FeYC [No. 131]
functional: DFT (r2SCAN)
mean atomic volume: 16.0 Å³ per atom

SnSeS [No. 31]
functional: r²SCAN+rVV10
mean atomic volume: 24.9 Å³ per atom

Al5PdFe4 [No. 123]
functional: DFT (r2SCAN)
mean atomic volume: 12.7 Å³ per atom

Tl3YAc2Se6 [C2/m]
functional: r²SCAN+rVV10
mean atomic volume: 32.0 Å³ per atom

TbPrCe2N4 [No. 10]
functional: DFT (r2SCAN)
mean atomic volume: 16.3 Å³ per atom

AuMgBa [No. 129]
functional: DFT (r2SCAN)
mean atomic volume: 30.4 Å³ per atom

Zn3Au4AgBa2 [No. 115]
functional: DFT (r2SCAN)
mean atomic volume: 23.2 Å³ per atom

Np5Ge4 [P63/mcm]
functional: DFT (r2SCAN)
mean atomic volume: 23.4 Å³ per atom